Computed values

DD-r²SCAN run on diamond cubic Si (Fd-3m), Bi on Si's site next to Pt on Si's site, net spin 0 μB at charge +1 and 1 μB at charge 0 (remark: the spin is unsure; such barriers missed their lab check, and real ones can be far lower) finished: ΔEb for e⁻ capture (Marcus), initial charge state +1 = 0.28 eV, activation barrier for capture of a hole at charge 0, Marcus model = 0.11 eV